bare Ru(0001), tetrakis(dimethylamido)hafnium adsorbed on a full inhibitor layer of trimethylamine (bound by NMe3 → C3H8N* + ½ H2; 3.2 per nm²), less one molecule per cell,, 1.57 nm² cell; transition-state theory on optB88-vdW//r2SCAN+rVV10 (remark: not checked against measurements; with estimated vibrations); Arrhenius activation energy Ea,des for desorption of the intact molecule, T = 250 °C: 1.07 eV; decadic logarithm of the molecular desorption rate constant in s⁻¹ at 150 °C: 6.4; decadic logarithm of the molecular desorption rate constant in s⁻¹ at 250 °C: 8.8; decadic logarithm of the molecular desorption rate constant in s⁻¹ at 350 °C: 10.4
methylated a-SiO2 (SiOCH model) with 2.8 Si-CH3 and 1.4 OH per nm², tricarbonyl(trimethylenemethane)ruthenium adsorbed on a full inhibitor layer of (dimethylamino)dimethyl(3,3,3-trifluoropropyl)silane (bound by SiMe2(C2H4CF3)(NMe2) + H* → SiC5H10F3* + C2H7N; 0.7 per nm²), slab cell with a surface area of 1.45 nm²; transition-state theory on ωB97M-V//r2SCAN+rVV10 (remark: not checked against measurements; one patch of a glass that a learned potential made; the slab may have a lower form; with estimated vibrations); Arrhenius activation energy Ea,des for desorption of the intact molecule, T = 250 °C: 0.52 eV; decadic logarithm of the molecular desorption rate constant in s⁻¹ at 150 °C: 11.3; decadic logarithm of the molecular desorption rate constant in s⁻¹ at 250 °C: 12.5
OH-terminated amorphous TiO2 (4.1 OH nm⁻²), TiCl4 adsorbed on a full inhibitor layer of aniline (bound by aniline + OH* → C6H6N* + H2O; 2.7 per nm²), less one molecule per cell,, slab cell with a surface area of 1.46 nm²; transition-state theory on rev-vdW-DF2//r2SCAN+rVV10 (remark: not checked against measurements; one patch of a glass that a learned potential made; with estimated vibrations); Arrhenius activation energy Ea,des for desorption of the intact molecule, T = 250 °C: 1.66 eV; decadic logarithm of the molecular desorption rate constant in s⁻¹ at 150 °C: -2.9; decadic logarithm of the molecular desorption rate constant in s⁻¹ at 250 °C: 0.9; decadic logarithm of the molecular desorption rate constant in s⁻¹ at 350 °C: 3.4
bare W(110), bis(cyclopentadienyl)dihydridomolybdenum adsorbed on a full inhibitor layer of butanethiol (bound by BuSH → C4H9* + S* + ½ H2; 2.7 per nm²), less one molecule per cell,, 1.48 nm² cell; transition-state theory on r2SCAN+rVV10 (remark: not checked against measurements; with estimated vibrations); Arrhenius activation energy Ea,des for desorption of the intact molecule, T = 250 °C: 2.85 eV; log10(A_des / s⁻¹) for molecular desorption at 250 °C: 17.9; decadic logarithm of the molecular desorption rate constant in s⁻¹ at 150 °C: -16.1; decadic logarithm of the molecular desorption rate constant in s⁻¹ at 250 °C: -9.6; decadic logarithm of the molecular desorption rate constant in s⁻¹ at 350 °C: -5.2
amorphous HfO2 with 6.7 OH per nm², hexamethyldisilazane adsorbed, 1.19 nm² cell; transition-state theory on HSE06-D3(BJ)//r2SCAN+rVV10 (remark: not checked against measurements; one patch of a glass that a learned potential made); Arrhenius activation energy Ea,des for desorption of the intact molecule, T = 250 °C: 1.23 eV; decadic logarithm of the molecular desorption rate constant in s⁻¹ at 150 °C: 4.4; decadic logarithm of the molecular desorption rate constant in s⁻¹ at 250 °C: 7.2; decadic logarithm of the molecular desorption rate constant in s⁻¹ at 350 °C: 9.1; decadic logarithm of the molecular desorption rate constant in s⁻¹ at 450 °C: 10.4
amorphous Si3N4 with 4.3 NH2 and 4.3 NH per nm², butanal adsorbed, 1.16 nm² cell; transition-state theory on r2SCAN+rVV10 (remark: not checked against measurements; one patch of a glass that a learned potential made; the slab has a lower form); Arrhenius activation energy Ea,des for desorption of the intact molecule, T = 250 °C: 0.60 eV; log10(A_des / s⁻¹) for molecular desorption at 250 °C: 17.0; decadic logarithm of the molecular desorption rate constant in s⁻¹ at 150 °C: 9.8; decadic logarithm of the molecular desorption rate constant in s⁻¹ at 250 °C: 11.2; decadic logarithm of the molecular desorption rate constant in s⁻¹ at 350 °C: 12.1; decadic logarithm of the molecular desorption rate constant in s⁻¹ at 450 °C: 12.7
OH-terminated amorphous Al2O3 (7.2 OH nm⁻²), H2O adsorbed on a full inhibitor layer of bis(dimethylamino)dimethylsilane (bound by SiMe2(NMe2)2 + H* → SiC4H12N* + C2H7N; 1.8 per nm²), slab cell with a surface area of 1.11 nm²; transition-state theory on r2SCAN+rVV10 (remark: this method missed its lab check on layers' densities and losses; one patch of a glass that a learned potential made; the slab has a lower form); Arrhenius activation energy Ea,des for desorption of the intact molecule, T = 250 °C: 0.77 eV; log10(A_des / s⁻¹) for molecular desorption at 250 °C: 16.9; decadic logarithm of the molecular desorption rate constant in s⁻¹ at 150 °C: 7.7; decadic logarithm of the molecular desorption rate constant in s⁻¹ at 250 °C: 9.5; decadic logarithm of the molecular desorption rate constant in s⁻¹ at 350 °C: 10.7; decadic logarithm of the molecular desorption rate constant in s⁻¹ at 450 °C: 11.5
bare Mo(110), MoCl5 adsorbed on a full inhibitor layer of ethanethiol (bound by EtSH → C2H5S* + ½ H2; 5.9 per nm²), less one molecule per cell,, 1.54 nm² cell; transition-state theory on optB88-vdW//r2SCAN+rVV10 (remark: not checked against measurements; the inhibitors move aside, over an unknown barrier; with estimated vibrations); Arrhenius activation energy Ea,des for desorption of the intact molecule, T = 400 °C: 3.31 eV; decadic logarithm of the molecular desorption rate constant in s⁻¹ at 250 °C: -13.8; decadic logarithm of the molecular desorption rate constant in s⁻¹ at 400 °C: -6.7; decadic logarithm of the molecular desorption rate constant in s⁻¹ at 550 °C: -2.2
Cu2O(100) with 5.6 bridging OH per nm² (a model of copper's native oxide), H2O adsorbed on a full inhibitor layer of acetylacetone (enol) (bound by Hacac + OH* → C5H7O2* + H2O; 2.8 per nm²), 1.43 nm² cell; transition-state theory on r2SCAN+rVV10 (remark: this method missed its lab check on layers' densities and losses); Arrhenius activation energy Ea,des for desorption of the intact molecule, T = 250 °C: 0.44 eV; log10(A_des / s⁻¹) for molecular desorption at 250 °C: 16.3; decadic logarithm of the molecular desorption rate constant in s⁻¹ at 150 °C: 11.1; decadic logarithm of the molecular desorption rate constant in s⁻¹ at 250 °C: 12.1; decadic logarithm of the molecular desorption rate constant in s⁻¹ at 350 °C: 12.8
clean (100)-oriented TiN surface, bis(cyclopentadienyl)ruthenium adsorbed on a full inhibitor layer of ethanol (bound by EtOH → C2H5O* + ½ H2; 6.7 per nm²), slab cell with a surface area of 1.78 nm²; transition-state theory on r2SCAN+rVV10 (remark: not checked against measurements; with estimated vibrations); Arrhenius activation energy Ea,des for desorption of the intact molecule, T = 250 °C: 0.39 eV; log10(A_des / s⁻¹) for molecular desorption at 250 °C: 16.3; decadic logarithm of the molecular desorption rate constant in s⁻¹ at 150 °C: 11.7; decadic logarithm of the molecular desorption rate constant in s⁻¹ at 250 °C: 12.6
clean Cu(111), (cyclopentadienyl)tris(dimethylamido)hafnium adsorbed on a full inhibitor layer of butyl(dimethylamino)dimethylsilane (bound by SiMe2(nBu)(NMe2) → SiC8H20N* + ½ H2; 1.3 per nm²), slab cell with a surface area of 1.48 nm²; transition-state theory on optB88-vdW//r2SCAN+rVV10 (remark: not checked against measurements; with estimated vibrations); Arrhenius activation energy Ea,des for desorption of the intact molecule, T = 250 °C: 1.04 eV; decadic logarithm of the molecular desorption rate constant in s⁻¹ at 150 °C: 6.8; decadic logarithm of the molecular desorption rate constant in s⁻¹ at 250 °C: 9.1; decadic logarithm of the molecular desorption rate constant in s⁻¹ at 350 °C: 10.7
hydroxylated monoclinic ZrO2(-111) facet bearing 4.5 bridging OH groups per square nanometer, bis(ethylcyclopentadienyl)ruthenium adsorbed on a full inhibitor layer of butylphosphonic acid (bound by BuPO3H2 + OH* → PC4H10O3* + H2O; 4.5 per nm²), less one molecule per cell,, slab cell with a surface area of 1.33 nm²; transition-state theory on ωB97M-V//r2SCAN+rVV10 (remark: not checked against measurements; the reference layer relaxed to a lower form; with estimated vibrations); Arrhenius activation energy Ea,des for desorption of the intact molecule, T = 250 °C: 1.01 eV; decadic logarithm of the molecular desorption rate constant in s⁻¹ at 150 °C: 6.2; decadic logarithm of the molecular desorption rate constant in s⁻¹ at 250 °C: 8.5; decadic logarithm of the molecular desorption rate constant in s⁻¹ at 350 °C: 10.1
AlN(0001), with NH2 on three in four of the top Al atoms and NH3 on the rest, methoxo(methyl)bis(methylcyclopentadienyl)hafnium adsorbed, 1.00 nm² cell; transition-state theory on HSE06-D3(BJ)//r2SCAN+rVV10 (remark: not checked against measurements; the polar slab has an unscreened field); Arrhenius activation energy Ea,des for desorption of the intact molecule, T = 250 °C: 0.80 eV; decadic logarithm of the molecular desorption rate constant in s⁻¹ at 150 °C: 8.5; decadic logarithm of the molecular desorption rate constant in s⁻¹ at 250 °C: 10.4; decadic logarithm of the molecular desorption rate constant in s⁻¹ at 350 °C: 11.6; decadic logarithm of the molecular desorption rate constant in s⁻¹ at 450 °C: 12.5
clean Pt(111), tetrakis(dimethylamido)hafnium adsorbed on a full inhibitor layer of 3-hexyne (bound by hexyne → C6H9* + ½ H2; 3.0 per nm²), less one molecule per cell,, slab cell with a surface area of 1.67 nm²; transition-state theory on r2SCAN+rVV10 (remark: not checked against measurements; with estimated vibrations); Arrhenius activation energy Ea,des for desorption of the intact molecule, T = 250 °C: 1.03 eV; log10(A_des / s⁻¹) for molecular desorption at 250 °C: 19.1; decadic logarithm of the molecular desorption rate constant in s⁻¹ at 150 °C: 6.8; decadic logarithm of the molecular desorption rate constant in s⁻¹ at 250 °C: 9.2; decadic logarithm of the molecular desorption rate constant in s⁻¹ at 350 °C: 10.7